First-principles data

r2SCAN+rVV10 run on orthorhombic EuFrI3 (space group Cmcm, orthorhombic) finished: effective density of valence states at 300 K = 2.5e+21 per cm³, distance to the next valence band of its spin = 0.00 eV, distance to the valence top of the other spin = 2.68 eV
DFT-r2SCAN run on triclinic VUSr2S6 (space group P-1, triclinic) finished: effective density of valence states at 300 K = 3.5e+19 per cm³, distance to the next valence band of its spin = 0.22 eV, distance to the valence top of the other spin = 0.61 eV